Computed values

MS2 predicts that RbKCd2F6 (Fm-3m) has a theoretical minimum direct energy gap of 3.314 eV.
PBEsol predicts that zincite (zinc monoxide) has a length of lattice vector a of 3.232 angstrom, a length of lattice vector c of 5.216 angstrom, a D_calc of 5.729 g/cm3 and a mean nearest-neighbour distance of 1.970 angstrom. Measurements on it find a = 3.25, c = 5.204 Å (bulk) and a density of 5.6 g/cm³ (zincite, synthetic).
r2SCAN predicts that MnFe3Ge8 (C222) has a theoretical E_gap of 0.00 eV.
PBEsol gives Cs3BiSbBr9 (P3m1, no. 156) (sheared by +3.38% between the [11-20] and [1-100] axes) an electron effective mass m* of 0.36 mₑ.